First-principles data

amorphous oxide of In and Zn in the atomic ratio 1:3, Zn atom (bonded to 4 O; 3.82 Å from the defect) at interstitial H (charge +1; as a hydroxyl; nearest metals Zn at 2.4 Å, Zn at 2.4 Å, Zn at 2.4 Å, In at 2.5 Å and In at 2.7 Å) | r²SCAN (remark: such values missed their lab check; a learned potential made the glass; the sign means little, as η is near 1) | quadrupole coupling C_Q of ⁶⁷Zn 16.2 MHz | field-gradient asymmetry η 0.92
a-In–Ga–Zn–O with cation ratio In:Ga:Zn = 5:1:6, Zn atom (bonded to 5 O; 3.95 Å from the defect) at an O vacancy holding one H (charge +1; as H on metal; the missing O was bonded to 2 In and 2 Zn; nearest metals Zn at 2.0 Å, In at 2.2 Å, Zn at 2.2 Å, In at 2.3 Å and Ga at 3.7 Å) | r²SCAN (remark: such values missed their lab check; a learned potential made the glass) | quadrupole coupling C_Q of ⁶⁷Zn 22.2 MHz | field-gradient asymmetry η 0.84
a-In–Ga–Zn–O with cation ratio In:Ga:Zn = 1:1:4, Zn atom (bonded to 4 O and 1 H; to 4 O without the defect; 1.98 Å from the defect) at interstitial H (charge -1; as H on metal; nearest metals Zn at 1.6 Å, Zn at 2.0 Å, Zn at 2.5 Å, Zn at 2.7 Å and Zn at 3.1 Å) | r²SCAN (remark: such values missed their lab check; a learned potential made the glass; usually not the lowest form at this charge) | quadrupole coupling C_Q of ⁶⁷Zn -14.1 MHz | field-gradient asymmetry η 0.62
amorphous InGaZnO4 of low density (5.24 g/cm³), Zn atom (bonded to 3 O and 1 H; to 4 O without the defect; 1.65 Å from the defect) at an O vacancy holding one H (charge -1; as H on metal; the missing O was bonded to 1 Ga and 2 Zn; nearest metals Zn at 1.6 Å, Ga at 1.7 Å, Zn at 2.1 Å, Zn at 2.8 Å and Zn at 3.7 Å) | LAK on r²SCAN geometries (remark: such values missed their lab check; a learned potential made the glass; it may ionize in a larger cell; metals trap two of the electrons, and in HSE06 such forms are almost never as stable as charge +1) | quadrupole coupling C_Q of ⁶⁷Zn -25.8 MHz
a-In–Ga–Zn–O with cation ratio In:Ga:Zn = 2:1:1, Zn atom (bonded to 4 O; 2.71 Å from the defect) at interstitial H (charge -1; as a hydroxyl; nearest metals In at 2.6 Å, Zn at 2.6 Å, In at 2.6 Å, In at 2.6 Å and Zn at 2.7 Å) | LAK on r²SCAN geometries (remark: such values missed their lab check; a learned potential made the glass; it may ionize in a larger cell; metals trap two of the electrons, and in HSE06 such forms are almost never as stable as charge +1) | quadrupole coupling C_Q of ⁶⁷Zn 18.3 MHz
a-In–Ga–Zn–O with cation ratio In:Ga:Zn = 2:1:2, Zn atom (bonded to 4 O at 1.93 to 2.09 Å), sample 4, generated by quenching, no defect introduced | r²SCAN with semicore states (remark: such values missed their lab check; a learned potential made the glass) | quadrupole coupling C_Q of ⁶⁷Zn -28.2 MHz
a-In–Ga–Zn–O with cation ratio In:Ga:Zn = 3:1:1, Zn atom (bonded to 4 O at 1.92 to 2.00 Å), sample 1, generated by quenching, no defect introduced | r²SCAN (remark: such values missed their lab check; a learned potential made the glass; the sign means little, as η is near 1) | quadrupole coupling C_Q of ⁶⁷Zn 9.7 MHz | field-gradient asymmetry η 0.95
amorphous In-Ga-Zn oxide (In:Ga:Zn = 3:1:2), Zn atom (bonded to 4 O; to 5 O without the defect; 2.65 Å from the defect) at interstitial H (charge +1; as a hydroxyl; nearest metals Zn at 2.3 Å, Ga at 2.4 Å, Zn at 2.7 Å, In at 2.8 Å and Ga at 2.9 Å) | HSE06 on r²SCAN geometries (remark: such values missed their lab check; a learned potential made the glass) | quadrupole coupling C_Q of ⁶⁷Zn 16.5 MHz
a-In–Ga–Zn–O with cation ratio In:Ga:Zn = 4:1:1, Zn atom (bonded to 4 O; 3.37 Å from the defect) at interstitial H (charge -1; as H on metal; nearest metals In at 1.9 Å, In at 2.2 Å, In at 2.5 Å, In at 2.6 Å and Zn at 3.2 Å) | HSE06 on r²SCAN geometries (remark: such values missed their lab check; a learned potential made the glass; usually not the lowest form at this charge; includes a lasting rearrangement of the glass) | quadrupole coupling C_Q of ⁶⁷Zn -21.9 MHz
a-In–Ga–Zn–O with cation ratio In:Ga:Zn = 4:2:3, Zn atom (bonded to 4 O; to 5 O without the defect; 2.34 Å from the defect) at an O vacancy (charge +2; the missing O was bonded to 1 In, 1 Ga and 2 Zn; nearest metals Zn at 2.3 Å, Zn at 2.3 Å, Ga at 2.9 Å, Ga at 3.2 Å and In at 3.7 Å) | r²SCAN (remark: such values missed their lab check; a learned potential made the glass; includes a lasting rearrangement of the glass) | quadrupole coupling C_Q of ⁶⁷Zn 33.5 MHz | field-gradient asymmetry η 0.47
amorphous In-Zn oxide (In:Zn = 1:5), Zn atom (bonded to 4 O; 2.95 Å from the defect) at an O vacancy holding two H (charge +2; as one H on metal and a hydroxyl; the missing O was bonded to 3 In; nearest metals In at 2.1 Å, In at 2.2 Å, In at 2.9 Å, Zn at 3.5 Å and In at 3.6 Å) | HSE06 on r²SCAN geometries (remark: such values missed their lab check; a learned potential made the glass) | quadrupole coupling C_Q of ⁶⁷Zn 33.0 MHz
amorphous In-Ga-Zn oxide (In:Ga:Zn = 1:1:2), Zn atom (bonded to 4 O; 2.60 Å from the defect) at interstitial H (charge +1; as a hydroxyl; nearest metals Ga at 2.3 Å, Zn at 2.4 Å, Zn at 2.5 Å, Zn at 2.6 Å and In at 3.1 Å) | HSE06 on r²SCAN geometries (remark: such values missed their lab check; a learned potential made the glass) | quadrupole coupling C_Q of ⁶⁷Zn 31.1 MHz
a-In–Ga–Zn–O with cation ratio In:Ga:Zn = 1:2:1, Zn atom (bonded to 4 O; 3.69 Å from the defect) at an O vacancy (charge +2; the missing O was bonded to 2 Ga and 1 Zn; nearest metals Zn at 2.2 Å, Ga at 2.3 Å, Ga at 2.3 Å, Ga at 3.0 Å and Ga at 3.2 Å) | HSE06 on r²SCAN geometries (remark: such values missed their lab check; a learned potential made the glass; the sign means little, as η is near 1) | quadrupole coupling C_Q of ⁶⁷Zn 23.6 MHz
a-In–Ga–Zn–O with cation ratio In:Ga:Zn = 1:3:6, Zn atom (bonded to 4 O; 3.96 Å from the defect) at interstitial H (charge +1; as a hydroxyl; nearest metals Zn at 2.5 Å, In at 2.5 Å, Zn at 2.8 Å, In at 2.8 Å and Zn at 2.8 Å) | r²SCAN (remark: such values missed their lab check; a learned potential made the glass) | quadrupole coupling C_Q of ⁶⁷Zn 23.2 MHz | field-gradient asymmetry η 0.70
a-In–Ga–Zn–O with cation ratio In:Ga:Zn = 5:1:3, Zn atom (bonded to 5 O; 3.86 Å from the defect) at an O vacancy holding two H (charge 0; as two H on metals; the missing O was bonded to 3 In and 1 Ga; nearest metals Ga at 1.9 Å, In at 2.3 Å, In at 2.3 Å, In at 2.4 Å and In at 3.5 Å) | HSE06 on r²SCAN geometries (remark: such values missed their lab check; a learned potential made the glass) | quadrupole coupling C_Q of ⁶⁷Zn -7.0 MHz
amorphous In-Zn oxide (In:Zn = 5:1), Zn atom (bonded to 5 O; 2.89 Å from the defect) at interstitial H (charge +1; as a hydroxyl; nearest metals In at 2.4 Å, Zn at 2.5 Å, In at 2.6 Å, Zn at 2.9 Å and In at 3.2 Å) | HSE06 on r²SCAN geometries (remark: such values missed their lab check; a learned potential made the glass) | quadrupole coupling C_Q of ⁶⁷Zn 16.3 MHz
a-In–Ga–Zn–O with cation ratio In:Ga:Zn = 10:1:1, Zn atom (bonded to 4 O at 1.89 to 2.24 Å), sample 2, generated by quenching, no defect introduced | HSE06 on r²SCAN geometries (remark: such values missed their lab check; a learned potential made the glass) | quadrupole coupling C_Q of ⁶⁷Zn 31.0 MHz
amorphous In-Ga-Zn oxide (In:Ga:Zn = 3:2:1), Zn atom (bonded to 4 O; 3.84 Å from the defect) at an O vacancy holding one H (charge -1; as H on metal; the missing O was bonded to 2 In and 2 Ga; nearest metals Ga at 2.0 Å, In at 2.1 Å, In at 2.2 Å, Ga at 2.2 Å and In at 3.5 Å) | HSE06 on r²SCAN geometries (remark: such values missed their lab check; a learned potential made the glass; metals trap two of the electrons, and in HSE06 such forms are almost never as stable as charge +1) | quadrupole coupling C_Q of ⁶⁷Zn 23.3 MHz
amorphous Ga-Zn oxide (Ga:Zn = 2:1), Zn atom (bonded to 4 O; 3.83 Å from the defect) at interstitial H (charge +1; as a hydroxyl; nearest metals Ga at 2.2 Å, Ga at 2.3 Å, Ga at 2.6 Å, Ga at 2.8 Å and Ga at 3.4 Å) | LAK on r²SCAN geometries (remark: such values missed their lab check; a learned potential made the glass) | quadrupole coupling C_Q of ⁶⁷Zn 24.2 MHz
a-In–Ga–Zn–O with cation ratio In:Ga:Zn = 1:3:2, Zn atom (bonded to 4 O; 2.55 Å from the defect) at interstitial H (charge -1; as a hydroxyl; nearest metals Ga at 2.4 Å, Zn at 2.5 Å, In at 3.1 Å, Ga at 3.4 Å and Zn at 3.7 Å) | HSE06 on r²SCAN geometries (remark: such values missed their lab check; a learned potential made the glass; it may ionize in a larger cell; metals trap two of the electrons, and in HSE06 such forms are almost never as stable as charge +1) | quadrupole coupling C_Q of ⁶⁷Zn 16.6 MHz
amorphous oxide of Ga and Zn in the atomic ratio 1:5, Zn atom (bonded to 3 O; to 4 O without the defect; 1.52 Å from the defect) at an O vacancy (charge 0; the missing O was bonded to 4 Zn; nearest metals Zn at 1.5 Å, Zn at 1.6 Å, Zn at 2.3 Å, Zn at 2.4 Å and Zn at 3.6 Å) | LAK on r²SCAN geometries (remark: such values missed their lab check; a learned potential made the glass) | quadrupole coupling C_Q of ⁶⁷Zn -11.7 MHz